Simulation summary

1. NiSiO₃ (nickel metasilicate) [C2/c, No. 15]: r2SCAN+U largest local moment 1.73 μB, μ_0M_s 0.00 T, E(lowest non-FM order) − E(FM) -1 meV per magnetic atom
2. PrOS [Cmce]: r2SCAN K0 98 GPa
3. Sr3Sn2O7 [Cmcm]: the study of doping limits (r2SCAN, against HSE06's band edges) n-type doping limit below the conduction band minimum -0.22 eV, p-type dopability limit above the valence band edge 1.11 eV
4. FeAsS (iron arsenide sulfide) [P2₁/c, No. 14], (001) surface, NM calculation: r2SCAN electron work function 5.0 eV